- conversion of one PtF₆(g) with 3 HCOOH(g) to Pt(s), releasing 3 CO₂(g) and 6 HF(g): ωB97M-V with measured sublimation enthalpies (remark: this method missed its lab check) ΔH(298 K) of reaction -11.50 eV
- reaction Ru(C6H6)(chd)(g) + 6 NH3(g) → Ru(s) + C6H6(g) + 6 HCN(g) + 10 H2(g), chd: 1,3-cyclohexadiene: ωB97M-V with measured sublimation enthalpies (remark: this method missed its lab check) ΔH(298 K) of reaction 9.57 eV
- the reaction Ir(EtCp)(cod)(g) + 1/2 CH3OH(g) → Ir(s) + cod(g) + EtCpH(g) + 1/2 HCHO(g), EtCpH: 1-ethylcyclopentadiene, cod: 1,5-cyclooctadiene: ωB97M-V with measured sublimation enthalpies (remark: this method missed its lab check) ΔH(298 K) of reaction 0.69 eV
- reaction Rh(C2H4)2(acac)(g) + 13/2 H2(g) → Rh(s) + 2 CO(g) + 7 CH4(g), acac: acetylacetonate: ωB97M-V with measured sublimation enthalpies (remark: this method missed its lab check) ΔH(298 K) of reaction -5.61 eV
- reaction Ru(acac)2(CO)2(g) + Al(CH3CH(CH2)CH3)3(g) → RuAl(s) + 9/2 CH3C(CH2)CH3(g) + 6 CO(g) + 5/2 H2(g), acac: acetylacetonate: ωB97M(2) with measured sublimation enthalpies and rev-vdW-DF2's formation energy of the solid (remark: the same calculation in ωB97M-V missed its lab check) ΔH(298 K) of reaction 5.38 eV
- reaction Sc(MeCp)3(g) + SiHCl3(g) → ScSi(s) + 3 cyclo[C(CH2)CHCHCHCH](g) + 1/2 H2(g) + 3 HCl(g): ωB97M(2) with measured sublimation enthalpies and rev-vdW-DF2's formation energy of the solid (remark: the same calculation in ωB97M-V missed its lab check) ΔH(298 K) of reaction 7.82 eV
- reaction Co(iPr-amd)2(g) + SiH3N(CH3)2(g) → CoSi(s) + CH3NCH2(g) + 4 CH3CCH(g) + 2 CH3CN(g) + 8 H2(g) + N2(g), iPr-amd: N,N'-diisopropylacetamidinate: ωB97M-V with measured sublimation enthalpies and rev-vdW-DF2's formation energy of the solid (remark: this method missed its lab check) ΔH(298 K) of reaction 11.15 eV
- overall reaction MoO₂F₂(g) + 3 CH₃OH(g) → Mo(s) + 3 HCHO(g) + 2 H₂O(g) + 2 HF(g): ωB97M-V with measured sublimation enthalpies (remark: this method missed its lab check) ΔH(298 K) of reaction 1.84 eV
- Ni(CH₂CHCH₂)₂(g) + 7 H₂(g) → Ni(s) + 6 CH₄(g): ωB97M(2) with measured sublimation enthalpies (remark: the same calculation in ωB97M-V missed its lab check) ΔH(298 K) of reaction -5.78 eV
- the reaction 5 MoH2Cp2(g) + 3 SiH3CH3(g) → Mo5Si3(s) + 53/5 CpH(g) + 36/5 H2(g): CCSD(T) with measured sublimation enthalpies and rev-vdW-DF2's formation energy of the solid ΔH(298 K) of reaction -1.56 eV
- the reaction 5 Al(CH3CH(CH2)CH3)3(g) + Ti(N(CH3)2)2Cl2(g) → Al3Ti(s) + 2 AlCl(g) + 15 CH3C(CH2)CH3(g) + 2 CH3NCH2(g) + 17/2 H2(g): ωB97M-V with measured sublimation enthalpies and rev-vdW-DF2's formation energy of the solid (remark: this method missed its lab check) ΔH(298 K) of reaction 14.49 eV
- WBr₅(g) + (3/2) Si₃H₈(g) = WSi₂(s) + (5/2) SiBr₂(g) + 6 H₂(g): CCSD(T) with measured sublimation enthalpies and rev-vdW-DF2's formation energy of the solid ΔH(298 K) of reaction -1.74 eV
- reaction MoO2Br2(g) + 5 SiH2I2(g) → MoSi2(s) + SiBr2(g) + 2 SiO(g) + 5/2 H2(g) + 5 HI(g) + 5 I(g): CCSD(T) with measured sublimation enthalpies and rev-vdW-DF2's formation energy of the solid ΔH(298 K) of reaction 12.02 eV
- the reaction TiF4(g) + 7/2 SiHCl3(g) + 4 H2(g) → TiSi2(s) + SiHF3(g) + 1/2 SiF2(g) + 21/2 HCl(g): ωB97M(2) with measured sublimation enthalpies and rev-vdW-DF2's formation energy of the solid (remark: the same calculation in ωB97M-V missed its lab check) ΔH(298 K) of reaction 6.83 eV
- the reaction WO2Cl2(g) + 3 HCOOH(g) → W(s) + 3 CO2(g) + 2 HCl(g) + 2 H2O(g): CCSD(T) with measured sublimation enthalpies ΔH(298 K) of reaction 0.03 eV